rev-vdW-DF2//r²SCAN+rVV10 predicts that the removal of one surface atom as SiCl(g) on Cl-covered Si(100) at 3.4 Cl atoms/nm², starting from the clean p(2×2) buckled-dimer surface (1.18 nm² cell) (remark: not checked against measurements; an upper bound) has a lowest removal energy found among the sites, with any ligands supplied by the surface of 5.50 eV.